Calculated properties

Formula, Symmetry, System, Functional, Remark, Result, measured
trigonal Na2CdSTe, "P3m1, #156", -, B3PW91, -, cell volume per atom 27.0 Å3/atom, -
chalcopyrite CuGaTe2, I-42d, "+3% uniaxial strain along [100], other dimensions held", PBE0, -, calculated electronic band gap 1.76 eV, "unstrained CuGaTe2 (chalcopyrite, I-42d): band gap = 1.23 eV"
ZrCoNiZn, F222, -3% biaxial strain in the (110) plane, r2SCAN, -, unit-cell parameter a 5.589 Å; unit cell dimension b 6.030 Å; lattice constant c 6.365 Å; mass density 8.492 g/cm³; average nearest-neighbor distance 2.599 Å; smallest first-neighbour distance of cobalt 2.599 Å, -
orthorhombic Ce2O2Cl5, "Cmmm, #65", -, r2SCAN, -, longest Cl bond length in the first coordination shell 3.519 Å, -
tetragonal Ir8Ni, "I4/mmm, #139", -, SevenNet-l3i5 (machine-learned potential), -, second-order elastic constant C44 156.0 GPa; Poisson's ratio (Hill) 0.343; polycrystalline longitudinal elastic wave velocity v_l 4.831 km s⁻¹; v_t (polycrystal) 2.360 km s⁻¹; θ_D from elastic constants 325.5 K, -
triclinic ordered MgTe0.25Se0.25S2.5, "P-1, #2", at p = 3 GPa, N12-SX, -, calculated electronic band gap 0.00 eV, -
monoclinic Pd4Ag5, "C2/m, #12", biaxially strained by -1.5% in the (001) plane, r2SCAN, -, cell volume per atom 16.0 Å3/atom, -
La2SeH4, R-3m, -, HSE06, -, calculated smallest direct gap 2.918 eV, -
SrCaZr3O8, Cm, -, PBEsol, -, cell volume per atom 14.6 Å3/atom, -
Zr5GaCd2, I4/mcm, -, PBEsol, -, cell volume per atom 20.6 Å3/atom, -
trigonal Pt2Cu4Al9, "P-3m1, #164", -, SevenNet-0 (machine-learned potential), without LO-TO splitting, top zone-centre optical mode 321 cm-1, -
trigonal C6H10O3, "P32, #145", at p = 6 GPa, HSE06+D3(BJ), -, calculated electronic band gap 6.15 eV, -
Hf3Zr3CoSb2, P-62m, -, r2SCAN, -, mass density 9.848 g/cm³; average nearest-neighbor distance 2.795 Å; unit-cell parameter a 7.748 Å; lattice constant c 3.606 Å; mean distance between the cobalt site and the 6 closest atoms 2.572 Å, -
monoclinic AlNbO4, "C2/m, #12", uniaxial [010] strain of -0.75%, GW (G₀W₀@HSE06), -, calculated electronic band gap 6.24 eV, -
tetragonal PtAlIn, "P4/nmm, #129", uniaxial [100] strain of +1.5%, r2SCAN, -, cell volume per atom 19.5 Å3/atom, -
Cd6S2SeTe3, P3m1, -2.4% biaxial strain in the (10-10) plane, WC, -, calculated electronic band gap 0.00 eV, -
Nb8Ni3Pt, C2/m, -, PBEsol, -, θ_D from elastic constants 356.3 K, -
HfFeIr6, Fm-3m, -, SevenNet-0 (machine-learned potential), not the ground state; without LO-TO splitting, top zone-centre optical mode 186 cm-1, -
rhombohedral CsTcCl6, "R-3m, #166", -, PBEsol, -, cell volume per atom 28.4 Å3/atom, -
SnS2, -, 2D sheet, r2SCAN, -, ionization potential 7.12 eV, -
rhombohedral Zr6Mo, "R-3, #148", -, PET-OMat-S (machine-learned potential), -, cell volume per atom 21.9 Å3/atom, -
tetragonal SrPtSn3, "I4mm, #107", -, LAK, -, N(E) within ~0.2 eV of E_F 0.307 states/eV per atom, -
tetragonal WO3, "P4/ncc, #130", uniaxial [001] strain of +0.75%, r2SCAN, doubtful, reflectance (589 nm) 25.04 %; optical extinction coefficient at a wavelength of 589 nm 0.145, -
trigonal HfTa2SiC4, "P3m1, #156", lattice parameters set to HfTi2SiC4 values, r2SCAN-L, -, N(E) within ~0.2 eV of E_F 0.180 states/eV per atom, -
orthorhombic MoPtCo, "Cmmm, #65", -, PBEsol, -, N(E) within ~0.2 eV of E_F 1.141 states/eV per atom; Voigt–Reuss–Hill shear modulus 128.1 GPa; modulus of elasticity (Hill average) 334.3 GPa; Poisson's ratio (Hill) 0.305; polycrystalline longitudinal elastic wave velocity v_l 5.620 km s⁻¹; v_t (polycrystal) 2.976 km s⁻¹, -
tetragonal IrCoAl2, "P4/mmm, #123", -, r2SCAN, -, cell volume per atom 12.4 Å3/atom, -
tetragonal FePb4, "P4/mcc, #124", -, PBEsol, -, mass density 11.27 g/cm³; average nearest-neighbor distance 2.837 Å; unit-cell parameter a 6.770 Å; lattice constant c 5.687 Å; mean distance between the lead site and the 2 closest atoms 2.837 Å, -
monoclinic Ba5BiPO2, "Cm, #8", -, r2SCAN, -, electron effective mass 0.76 m_e, -
tetragonal CrPd2Ag, "P4/mmm, #123", at p = 8 GPa, r2SCAN, -, net spin moment 0.92 μB per atom, -
rhombohedral Mg2Fe3Ga, "R-3m, #166", -, r2SCAN, -, formation energy from the elements 0.01 eV/atom, -
PuGa, R-3m, -, LDA, not the ground state; doubtful: it relaxed to a cell whose proportions differ from the given one's by over 8%; without LO-TO splitting, top zone-centre optical mode 173 cm-1, -
monoclinic ScGaCl6, "C2, #5", -, PET-MAD-S 1.6+D3(BJ) (machine-learned potential), -, lowest optical phonon frequency at Γ (imaginary shown as negative) 90.09 cm-1, -